With PBE, we obtain for ScBiAl2O6 (scandium bismuth aluminum oxide) (space group #146) a hole eff. mass (directional harmonic avg.) of 1.652 m0.
Calculations on NaFeSn2O6 (space group C2/c) (+0.8% biaxial strain in the (001) plane) with PBEsol (remark: not the ground state; doubtful) yield a hole eff. mass (directional harmonic avg.) of 5.026 m0.
With PBE, we obtain for CuGaPCl (space group #24) ((001) in-plane biaxial strain of -1.5%) a hole eff. mass (directional harmonic avg.) of 0.646 m0, an energy relative to the unstrained structure of 2.176 meV/atom and a mean biaxial stress (tension positive) of -0.948 GPa.
Calculations on LiNO3 (space group #167) with r2SCAN (remark: doubtful) yield a hole eff. mass (directional harmonic avg.) of 3.656 m0.
Calculations on BaSrZr2O6 (barium strontium zirconium oxide) (space group #123) with PBEsol (remark: doubtful) yield a hole eff. mass (directional harmonic avg.) of 1.197 m0.
Calculations on KNaCl2 (potassium sodium chloride) (space group #164) ((0001) in-plane biaxial strain of +0.75%) with rev-vdW-DF2 yield a hole eff. mass (directional harmonic avg.) of 1.423 m0, an energy relative to the unstrained structure of 0.395 meV/atom and a mean biaxial stress (tension positive) of 0.316 GPa.
Experimentally, unstrained GaSe (hexagonal, P63/mmc) has a hole mass of 0.2 m_e (along c). Calculations on beta-GaSe (space group P63/mmc) (+1.12% shear strain between [1-100] and [0001]) with PBE+D3(BJ) yield a hole eff. mass (directional harmonic avg.) of 0.216 m0, an energy relative to the unstrained structure of 0.091 meV/atom and a tangential stress of 0.111 GPa.
Calculations on WMo3Se2Te6 (space group #156) ((0001) in-plane biaxial strain of -1.2%) with rVV10 yield a hole eff. mass (directional harmonic avg.) of 0.760 m0, an energy relative to the unstrained structure of 3.326 meV/atom and a mean biaxial stress (tension positive) of -1.829 GPa.
Calculations on Mg2Cd2HgSe5 (space group R3m) (on the lattice of Mg2Cd2HgS5) with PBE+D3(BJ) yield a hole eff. mass (directional harmonic avg.) of 0.227 m0.
With revTPSS, we obtain for tetragonal PbTiO3 (space group #99) a hole eff. mass (directional harmonic avg.) of 0.463 m0.
Calculations on LuAl3O6 (lutetium aluminum oxide) (space group #146) (+1.6% strain applied along the [1-100] axis) with r2SCAN (remark: doubtful) yield a hole eff. mass (directional harmonic avg.) of 2.428 m0.
With PBEsol, we obtain for La3NbO7 (lanthanum niobium oxide) (space group #63) (-1.2% strain applied along the [100] axis) a hole eff. mass (directional harmonic avg.) of 2.224 m0.
With LDA, we obtain for Ga3AlAs3Sb (space group #25) (remark: doubtful: the gap is so narrow that the bands may be inverted) a hole eff. mass (directional harmonic avg.) of 0.052 m0.
With r2SCAN, we obtain for LaNbO4 (lanthanum niobium oxide) (space group #26) a hole eff. mass (directional harmonic avg.) of 1.311 m0.
With AM05, we obtain for AgLi3H8N4 (space group I-4) (+3% biaxial strain in the (001) plane, other dimensions held) a hole eff. mass (directional harmonic avg.) of 2.646 m0, an energy relative to the unstrained structure of 2.314 meV/atom and a mean biaxial stress (tension positive) of 1.303 GPa.
With r2SCAN, we obtain for Na2O (sodium oxide) (space group #62) (remark: doubtful) a hole eff. mass (directional harmonic avg.) of 1.302 m0.
With PBE, we obtain for BaSrHfTiO6 (space group F-43m) (remark: doubtful) a hole eff. mass (directional harmonic avg.) of 1.215 m0.
Calculations on Cd2ZnTe3 (cadmium zinc telluride) (space group #44) (ε_biax = -3% in the (010) plane, all other strains zero) with PBEsol yield a hole eff. mass (directional harmonic avg.) of 0.175 m0 and a mean biaxial stress (tension positive) of -3.443 GPa.
Calculations on LiAgSbNbO6 (space group #146) with PBE (remark: doubtful) yield a hole eff. mass (directional harmonic avg.) of 2.285 m0.
With rVV10, we obtain for ScYAl2N4 (scandium yttrium aluminum nitride) (space group #111) a hole eff. mass (directional harmonic avg.) of 2.398 m0.
Calculations on Hf3SnO8 (hafnium tin oxide) (space group #10) (at a pressure of 3 GPa) with mBJ yield a hole eff. mass (directional harmonic avg.) of 2.093 m0.
As measured, unstrained CdSe (P63mc) has a hole mass of 0.6 m_e (density-of-states). With LDA (VWN), we obtain for cadmoselite (CdSe) ((0001) in-plane biaxial strain of -1.2%) (remark: doubtful: the gap is so narrow that the bands may be inverted) a hole eff. mass (directional harmonic avg.) of 0.092 m0.
Calculations on Ni4TiSiO8 (space group #216) with mBJ yield a hole eff. mass (directional harmonic avg.) of 1.820 m0 and a largest single-site spin moment (m_max) of 1.762 μ_B.
With SCAN, we obtain for Rb2Te (space group P63/mmc) (at 6 GPa) a hole eff. mass (directional harmonic avg.) of 0.398 m0.
Calculations on Sr2CrN3 (strontium chromium nitride) (space group #2) with MS2 (remark: doubtful) yield a hole eff. mass (directional harmonic avg.) of 2.582 m0.
Calculations on HgZn3S4 (mercury zinc sulfide) (space group #156) ((0001) in-plane biaxial strain of +0.75%) with PBE yield a hole eff. mass (directional harmonic avg.) of 0.394 m0, an energy relative to the unstrained structure of 0.832 meV/atom and a mean biaxial stress (tension positive) of 0.872 GPa.
With PBE+D3(BJ), we obtain for W2Mo2S7Se (space group #156) ((0001) in-plane biaxial strain of -1%) a hole eff. mass (directional harmonic avg.) of 0.908 m0, an energy relative to the unstrained structure of 3.471 meV/atom and a mean biaxial stress (tension positive) of -2.992 GPa.
With PBE, we obtain for CaSc2HfO6 (calcium scandium hafnium oxide) (space group #155) a hole eff. mass (directional harmonic avg.) of 0.784 m0.
Calculations on a sheet of VReTe4 with PBE yield a hole eff. mass (directional harmonic avg.) of 1.153 m0.
Calculations on PbNaAgSnSe4 (space group #5) (at a pressure of 2 GPa) with PBE yield a hole eff. mass (directional harmonic avg.) of 0.412 m0.
With GFN1-xTB (tight binding), we obtain for Mo4S7Se (space group #156) (at a pressure of 3 GPa) (remark: doubtful: it relaxed to a cell whose proportions differ from the given one's by over 8%) a hole eff. mass (directional harmonic avg.) of 0.956 m0.
With PBE, we obtain for ottemannite Sn2S3 (+1.5% shear deformation between [010] and [001]) a hole eff. mass (directional harmonic avg.) of 0.705 m0.